Calculated properties

1. SrAuAl2Si (#107): DFT (PBE) cell volume per atom 20.6 Å^3/atom